Simulation summary

## LuAlGa₂O₆ (Cm)
MACE-MPA-0 (machine-learned potential) results
remark: doubtful
Debye temperature from elastic wave velocities: 499.4 K

## ordered Sc₀.₂₅In₀.₅Al₀.₂₅N (P2/m)
DFT (PBEsol) results
Debye temperature from elastic wave velocities: 623.1 K

## SnPb₃Se₄ (Pm3̄m)
PET-MAD-S 1.6 (machine-learned potential) results
Debye temperature from elastic wave velocities: 187.8 K

## W₂Pt₄NiSi₅ (Pm)
SevenNet-l3i5 (machine-learned potential) results
Debye temperature from elastic wave velocities: 249.3 K

## TiSiC₂ (P6₃mc)
DFT (PBEsol) results
Debye temperature from elastic wave velocities: 677.0 K

## Hf₂ZrWO₈ (P4̄m2)
PET-OMat-S (machine-learned potential) results
Debye temperature from elastic wave velocities: 474.1 K

## ordered Si₀.₂₅Ge₀.₇₅ (P4̄m2)
MACE-MPA-0 (machine-learned potential) results
Debye temperature from elastic wave velocities: 362.7 K

## LaY (P3m1)
DFT (PBE) results
Debye temperature from elastic wave velocities: 195.0 K

## BaSrTiSnO₆ (Pmmm)
DFT (PBE) results
Debye temperature from elastic wave velocities: 544.3 K

## ordered Mg₂.₅Zn₀.₅Al₂N₄ (P1)
PET-OMAD-S+D3(BJ) (machine-learned potential) results
Debye temperature from elastic wave velocities: 718.8 K